Computed values

| Formula | Space group | Case | expt. | Functional | Result |
|---|---|---|---|---|---|
| titania | P4$_{2}$/nmc, No. 137 | external pressure of 2 GPa | TiO2 (phase not stated) at ambient pressure: density = 4.2 g/cm³ (300 K) | PBE | a-axis lattice constant 3.387 angstrom; lattice parameter c 5.244 angstrom; crystallographic density D$_{x}$ 4.409 g cm⁻³; nearest-neighbor distance averaged over all atoms 1.896 angstrom |
| TiMo2Si2C5 | R3m | - | - | PBE | a-axis lattice constant 3.178 angstrom; lattice parameter c 40.89 angstrom; crystallographic density D$_{x}$ 4.959 g cm⁻³; nearest-neighbor distance averaged over all atoms 1.946 angstrom; minimum first-shell distance around Ti 1.982 angstrom; longest Ti–X distance (X = first-shell neighbor) 2.122 angstrom |
| ordered Hf$_{0.6}$Zr$_{0.4}$Se$_{2}$ | P-3m1, No. 164 | (0001)-plane biaxial strain: -0.5% | - | PBE+D3(BJ) | a-axis lattice constant 3.709 angstrom; lattice parameter c 30.38 angstrom; crystallographic density D$_{x}$ 6.916 g cm⁻³; nearest-neighbor distance averaged over all atoms 2.672 angstrom; minimum first-shell distance around Se 2.667 angstrom; longest Se–X distance (X = first-shell neighbor) 2.679 angstrom |
| NbWO$_{4}$ | Cmmm, No. 65 | - | - | PBE | a-axis lattice constant 7.033 angstrom; b lattice parameter 7.097 angstrom; lattice parameter c 2.795 angstrom; crystallographic density D$_{x}$ 8.112 g cm⁻³; nearest-neighbor distance averaged over all atoms 2.007 angstrom |